{"formula": "GaIn3ScN5", "sg": "R3m, no. 160", "xc": "BLYP", "theoretical band gap [eV]": 0.4}